crystal  symmetry  method  G [GPa]  Young's modulus [GPa]  ν  crystal density [g/cc]  bulk modulus of elasticity [GPa]  universal elastic anisotropy (A$_U$)
Fe$_3$ScB$_2$  #191  DFT-r2SCAN  94.7  245  0.29  6.06  196  1.2